{"formula": "cadmium mercury oxide (CdHg₃O₄)", "sg": "Pm", "xc": "r²SCAN+D3(BJ)", "average nearest-neighbor distance around Hg (CN = 2) [Å]": 2.083, "average nearest-neighbor distance around Cd (CN = 2) [Å]": 2.168}